Computed values

According to r2SCAN meta-GGA, Na2Cd2O3 in C2 has a ΔHf of -1.26 eV atom⁻¹. At the r2SCAN meta-GGA level, monoclinic Ag3SbCl6 in No. 12 shows a ΔHf of -0.78 eV atom⁻¹.